Calculated properties

Compound & Symmetry & Case & Functional & Remark & Result \\
\hline
Hf$_2$Ni & I4/mcm, no. 140 & r²SCAN geometry & GGA-PBEsol & - & a-axis ρ₀λ figure of merit in the constant-mean-free-path approximation 23.8 ×10⁻¹⁶ Ω m²; ρ₀λ product along c (constant mean free path approximation) 19.1 ×10⁻¹⁶ Ω m²; ρλ product (constant mean free path, from the direction-averaged conductivity) 22.0 ×10⁻¹⁶ Ω m² \\
amorphous indium gallium zinc oxide with an atomic ratio of In:Ga:Zn = 4:1:1 & - & O atom (of a hydroxyl; neighbours Zn at 1.99 Å (which has 5 O), Ga at 2.07 Å (5 O), In at 2.24 Å (6 O); H at 1.025 Å; 1.03 Å from the defect) at interstitial H (charge +1; as a hydroxyl; nearest metals Zn at 2.3 Å, In at 2.6 Å, Ga at 2.7 Å, In at 2.7 Å and In at 2.9 Å) & HSE06 ΔSCF on r2SCAN geometries & a learned potential made the glass; includes a lasting rearrangement of the glass; without the cell's charged background, about 0.2 eV higher per unit of positive charge & XPS chemical shift ΔE$_b$ of the O 1s level relative to its mean in the defect-free film 0.90 eV \\